DFT results

Task: estimate the DFT (LDA) result for monoclinic NiCuAg2 in C2/m (remark: doubtful: it includes the strain energy of another functional's geometry).
Answer: enthalpy of mixing ΔH_mix from the R-3m end members NiCu3 and NiAg3 93.55 meV per atom